BaSrFeRuO₆ (space group F-43m, cubic), 1/1 superlattice by DFT-LDA (remark: not the ground state) => D(E) averaged from about 0.4 eV below to about 0.4 eV above E_F 0.597 states/eV per atom, degree of spin polarisation around E_F 38.24 %, largest single-site spin moment (m_max) 3.611 μB
NbW2Al (space group P4/mmm) by r2SCAN+SOC => D(E) averaged from about 0.4 eV below to about 0.4 eV above E_F 0.642 states/eV per atom